Relaxed structures from a DFT study of Si at the Σ3 (111)[1-10] symmetric tilt grain boundary in bcc W

They can include metastable forms and reference structures, such as a clean host or a free molecule. Learned potentials proposed many of the starting structures, and made any amorphous part.

A bicrystal and its third vector (SiW120), relaxed in r2SCAN:
121
Lattice="8.9633 0 0 4.4816 7.7624 0 0 0 28.3309" pbc="T T T"
W 4.48 0 0
W 8.962 0.001 0
W 6.722 3.883 0
W 11.201 3.883 0
W 4.48 2.589 1.244
W 8.962 2.59 1.244
W 6.722 6.469 1.244
W 11.201 6.469 1.244
W 2.239 1.295 2.002
W 6.721 1.295 2.002
W 4.48 5.176 2.002
W 8.961 5.176 2.004
W 4.48 0.001 2.9
W 8.962 0.001 2.896
W 6.721 3.883 2.9
W 11.202 3.883 2.9
W 4.48 2.589 3.86
W 8.962 2.589 3.863
W 6.721 6.47 3.863
W 11.202 6.47 3.863
W 2.236 1.293 4.744
W 6.724 1.293 4.744
W 4.48 5.18 4.744
W 8.962 5.176 4.75
W 4.48 -0.001 5.66
W 8.962 0.001 5.663
W 6.723 3.884 5.66
W 11.201 3.884 5.659
W 4.48 2.589 6.573
W 8.962 2.589 6.595
W 6.721 6.47 6.594
W 11.203 6.47 6.595
W 2.235 1.293 7.499
W 6.725 1.293 7.499
W 4.48 5.182 7.499
W 8.962 5.177 7.505
W 8.962 0.002 8.435
W 6.726 3.886 8.421
W 11.197 3.886 8.421
W 8.962 7.757 8.421
W 4.48 2.589 9.263
W 8.962 2.584 9.35
W 6.716 6.473 9.35
W 11.207 6.473 9.35
W 2.229 1.29 10.231
W 6.731 1.29 10.231
W 4.48 5.188 10.231
W 8.962 5.177 10.248
W 8.962 0.002 11.228
W 6.747 3.898 11.171
W 11.177 3.898 11.171
W 8.962 7.734 11.171
W 4.48 2.589 11.86
W 8.962 2.592 12.13
W 6.724 6.469 12.13
W 11.2 6.469 12.13
W 2.25 1.301 12.896
W 6.711 1.301 12.897
W 4.481 5.165 12.897
W 8.962 5.176 12.905
W 8.961 0.002 14.165
Si 4.48 2.589 14.165
W 6.763 3.907 14.165
W 11.16 3.907 14.165
W 8.961 7.715 14.166
W 2.248 1.301 15.433
W 6.709 1.301 15.434
W 4.479 5.164 15.434
W 8.961 5.176 15.425
W 8.961 2.592 16.2
W 6.723 6.468 16.2
W 11.199 6.468 16.2
W 4.479 2.589 16.471
W 8.961 0.001 17.102
W 6.746 3.898 17.159
W 11.175 3.897 17.16
W 8.961 7.734 17.16
W 2.228 1.289 18.099
W 6.73 1.289 18.099
W 4.479 5.188 18.099
W 8.961 5.176 18.082
W 8.961 2.583 18.98
W 6.716 6.472 18.98
W 11.206 6.472 18.98
W 4.479 2.589 19.067
W 8.961 0.001 19.895
W 6.726 3.886 19.91
W 11.196 3.886 19.909
W 8.961 7.757 19.909
W 2.234 1.292 20.831
W 6.725 1.292 20.831
W 4.48 5.181 20.831
W 8.961 5.176 20.826
W 8.961 2.589 21.736
W 6.72 6.47 21.736
W 11.202 6.47 21.736
W 4.48 2.589 21.757
W 8.961 0.001 22.667
W 6.722 3.883 22.671
W 11.2 3.883 22.671
W 8.961 7.762 22.671
W 2.236 1.293 23.587
W 6.723 1.293 23.587
W 4.48 5.18 23.587
W 8.961 5.176 23.58
W 4.479 2.589 24.471
W 8.961 2.589 24.467
W 6.721 6.47 24.467
W 11.202 6.47 24.467
W 4.48 0.001 25.43
W 8.961 0.001 25.434
W 6.721 3.883 25.431
W 11.202 3.883 25.43
W 2.239 1.295 26.329
W 6.721 1.295 26.329
W 4.48 5.176 26.329
W 8.961 5.176 26.327
W 4.48 2.589 27.087
W 8.962 2.59 27.087
W 6.722 6.469 27.087
W 11.201 6.469 27.087

A bicrystal and its third vector (SiW60), relaxed in r2SCAN:
61
Lattice="4.4816 0 -0.0005 0 7.7624 -0.0002 -0.0028 -0.0008 28.4709" pbc="T T T"
W 4.481 0.003 0
W 2.24 3.889 0.001
W 4.478 2.594 1.244
W 2.237 6.471 1.245
W 2.237 1.299 2.001
W 4.478 5.178 2.005
W 4.478 0.004 2.896
W 2.237 3.885 2.901
W 4.478 2.592 3.86
W 2.237 6.473 3.864
W 2.237 1.295 4.74
W 4.478 5.183 4.745
W 4.478 0.003 5.663
W 2.237 3.887 5.66
W 4.478 2.591 6.58
W 2.237 6.473 6.598
W 2.237 1.293 7.504
W 4.478 5.183 7.509
W 2.238 3.891 8.415
W 4.478 7.761 8.428
W 4.479 2.589 9.286
W 2.238 6.477 9.363
W 2.238 1.288 10.239
W 4.479 5.187 10.252
W 2.238 3.909 11.158
W 4.479 7.735 11.209
W 4.479 2.59 11.914
W 2.238 6.466 12.165
W 2.238 1.297 12.942
W 4.479 5.166 12.954
Si 4.478 2.529 14.236
W 2.238 3.929 14.234
W 4.48 7.675 14.237
W 2.239 1.296 15.529
W 4.479 5.166 15.518
W 2.238 6.464 16.308
W -0.002 2.589 16.558
W 2.239 3.908 17.313
W 4.479 7.735 17.263
W 2.239 1.286 18.233
W -0.002 5.185 18.22
W 2.239 6.476 19.109
W -0.002 2.587 19.186
W -0.002 7.759 20.043
W 2.238 3.889 20.056
W 2.238 1.292 20.968
W -0.002 5.182 20.964
W -0.003 2.589 21.892
W 2.238 6.472 21.875
W 4.479 0.001 22.808
W 2.238 3.886 22.812
W 2.238 1.293 23.731
W 4.479 5.181 23.726
W 4.478 2.591 24.612
W 2.238 6.472 24.609
W 4.478 0.003 25.575
W 2.238 3.885 25.571
W 2.237 1.298 26.471
W 4.478 5.178 26.467
W 4.478 2.593 27.227
W 2.237 6.472 27.228
